Calculations on vacancy-mediated chromium diffusion in ScAl3 in #221 (Al-substitutional, in a pair with V_Al, rich limits at Δμi = 0 or zero vacancy formation energy, whichever is reached first, without other compounds) with RPBE on r2SCAN geometries (remark: the same calculation in r2SCAN missed its lab check; diffusion in real samples may be far faster) yield a diffusion activation energy at the equilibrium vacancy concentration under Al-rich conditions of 2.53 eV and a diffusion activation energy at the equilibrium vacancy concentration under Sc-rich conditions of 1.95 eV.
Calculations on an O atom (bonded to 3 In; 3.83 Å from the defect) at interstitial H (charge -1; as H on metal; nearest metals In at 1.9 Å, In at 2.0 Å, Ga at 3.2 Å, Ga at 3.3 Å and In at 3.3 Å) in non-crystalline In–Ga–Zn oxide with [In]:[Ga]:[Zn] = 2:1:1 with DFT (r2SCAN) (remark: not checked against measurements; a learned potential made the glass; usually not the lowest form at this charge; without the cell's charged background, about 0.2 eV higher per unit of positive charge; with the core hole its sign may differ) yield an O 1s binding energy shift in the initial-state approximation, relative to the O mean in the pristine film of -0.14 eV and a defect-induced initial-state shift in the O 1s binding energy of the same atom of -0.04 eV.
With optB88-vdW//rev-vdW-DF2, we obtain for the TiSi(210) surface step from SiH4* + Cl* to SiH3* + HCl* (reaction on the Si-terminated slab, bulk cell b < c < a) (remark: not checked against measurements) a ΔrE for separately adsorbed species of 1.27 eV.
Calculations on RuO4* → RuO3* + O* on Ru(0001) precovered with 5.9 NH/nm² (slab cell with a surface area of 1.02 nm²) with r2SCAN+rVV10//rev-vdW-DF2 (remark: the same calculation in rev-vdW-DF2 missed its lab check on clean surfaces' barriers; the clean surface's value is doubtful; the top lies below the separated reactants or products) yield a ΔΔE_TS (covered − clean, each vs. gas phase) of 0.59 eV.
Calculations on a Si dangling bond (backed by three C) near the interface of SiO2 on the polar faces of 4H-SiC (0.8 Å into the 4H-SiC from interface 1, the Si face, (0001), of 4H-SiC against SiO2, total charge 0, reaction: Si-Cl + H2O → Si-OH + HCl) with r2SCAN+rVV10 + transition-state theory with a kT/h prefactor (remark: one path at one site in one model; an end point may not be fully relaxed; not checked against measurements) yield a common logarithm of the forward rate coefficient in s⁻¹, with zero-point correction, at 125 °C of -5.9 and a common logarithm of the forward rate coefficient in s⁻¹, with zero-point correction, at 400 °C of 2.0.
With binary-encounter-Bethe (BEB) theory on Hartree-Fock orbitals with an ωB97M-V threshold, we obtain for gaseous MoCl4(PMe3)2 (name: tetrachlorobis(trimethylphosphine)molybdenum) (remark: not checked against measurements; its ionization threshold is unsure; Hartree-Fock's electronic state may differ from DFT's) a rate coefficient for ionization by electron impact (Maxwell–Boltzmann distribution, k_BT_e = 2 eV) of 9.3e-16 m³/s, a rate coefficient for ionization by electron impact (Maxwell–Boltzmann distribution, k_BT_e = 3 eV) of 7.8e-15 m³/s, a rate coefficient for ionization by electron impact (Maxwell–Boltzmann distribution, k_BT_e = 5 eV) of 5.3e-14 m³/s and a rate coefficient for ionization by electron impact (Maxwell–Boltzmann distribution, k_BT_e = 10 eV) of 2.8e-13 m³/s.
With harmonic transition-state theory on r2SCAN+rVV10//rev-vdW-DF2, we obtain for NH3* → NH2* + H* on Ir(111) precovered with 7.8 NH/nm² (slab cell with a surface area of 1.03 nm²) (remark: the same calculation in rev-vdW-DF2 missed its lab check on clean surfaces' barriers) a log10(k1/s⁻¹), forward step, T = 200 °C of 1.4, a log10(k1/s⁻¹), forward step, T = 300 °C of 3.3, a log10(k1/s⁻¹), forward step, T = 400 °C of 4.7, a lg(k_rev/s⁻¹) at 300 °C, site-normalised, unit coverages of 4.5 and a log10 of the unblocked reaction probability per gas-surface encounter at 300 °C (no blocking by the layer) of -5.7.
Calculations on a Ga atom (bonded to 5 O at 1.89 to 2.03 Å) in amorphous In-Ga-O with In:Ga = 1:2 (sample 1, generated by quenching, no defect introduced) with HSE06 on r2SCAN geometries (remark: such values missed their lab check; a learned potential made the glass) yield a C_Q(⁷¹Ga) of 10.0 MHz.